First-principles data

Calculations on a surface O atom (bonded to Ga, and to Hf of the adsorbate; 0.3 Å below the adsorbate-free surface's top heavy atom) beside the adsorbed product of the step O-H* + Hf(NMe2)4 → O-Hf(NMe2)3* + HNMe2 on amorphous InGaZnO4 surface at a coverage of 6.9 OH per nm² (surface concentration Γ = 0.86 nm⁻²) with r2SCAN+rVV10 (remark: one small patch, and a learned potential made the glass; the surface is metastable, as it has a lower form; the product may have lower forms) yield a d_O-Ga of 1.81 Å and a length of the O-Hf bond to the adsorbed species of 1.91 Å.